Calculated properties

r²SCAN+rVV10 run on hydroxylated m-ZrO2(-111), bridging OH coverage 4.5 nm⁻², bis(ethylcyclopentadienyl)ruthenium adsorbed on a full inhibitor layer of butanethiol (bound by BuSH + OH* → C4H9S* + H2O; 3.0 per nm²), less one molecule per cell,, cell footprint 1.33 nm² finished: shortest distance from the molecule's H to the surface's Zr = 2.98 Å, height of the precursor's Ru above the undisturbed layer's top heavy atom = -0.9 Å, net Bader charge of the adsorbed molecule = -0.02 e